r2SCAN+rVV10 on rescaled PBEsol geometries predicts that tungsten as a solute on the (0001) face of elemental ruthenium [No. 194] (unreconstructed, with the A step (close-packed, with a square microfacet), on the vicinal (01-19) surface with terraces 10.5 Å wide on average, between A and B steps in turn, one W per 8.1 Å of step, with W in place of a top-layer Ru atom in the terrace's middle) has a W magnetic moment of 0.0 μ_B.